Computed values

Bi2 Pd8 Te1 in C2/m, #12; r2SCAN meta-GGA; DOS at E_F 0.37 per eV per atom
Ni6 Zn5 Zr1 in P2/m, #10; r2SCAN meta-GGA; DOS at E_F 0.43 per eV per atom
Ni6S5 in Cmc21; r2SCAN meta-GGA; DOS at E_F 0.48 per eV per atom
Ag2 Cu1 Y4 Zn1 in R-3m, #166; r2SCAN meta-GGA; DOS at E_F 0.58 per eV per atom
Ca1 S4 Sc1 Y2 in P2/m, #10; r2SCAN meta-GGA; DOS at E_F 0.41 per eV per atom
AgMg5Se6 in C2/m; r2SCAN meta-GGA; DOS at E_F 0.44 per eV per atom
Ga3 Ni12 Sn1 in P4/mmm, #123; r2SCAN meta-GGA; DOS at E_F 0.56 per eV per atom
La1 Ni2 Sc1 Sn2 in P-3m1, #164; r2SCAN meta-GGA; DOS at E_F 0.41 per eV per atom
Al4 Co1 Ni15 in P4/mmm, #123; r2SCAN meta-GGA; DOS at E_F 0.57 per eV per atom
In3 Pd2 Sc1 Ti2 in Amm2, #38; r2SCAN meta-GGA; DOS at E_F 0.64 per eV per atom
Gd1 Ge1 Ru1 in Pnma, #62; r2SCAN meta-GGA; DOS at E_F 0.60 per eV per atom
C1 La1 Y1 in Pmmn, #59; r²SCAN+rVV10; DOS at E_F 0.73 per eV per atom
Pd8 Pt1 Te2 in C2/m, #12; r2SCAN meta-GGA; DOS at E_F 0.59 per eV per atom
Ag1 Co1 Pd2 Sc4 in R-3m, #166; r2SCAN meta-GGA; DOS at E_F 0.54 per eV per atom
Ba2 Ga3 In1 in Fmmm, #69; r2SCAN meta-GGA; DOS at E_F 0.53 per eV per atom
Ge3 Ni5 Tb1 in Pnma, #62; r2SCAN meta-GGA; DOS at E_F 0.46 per eV per atom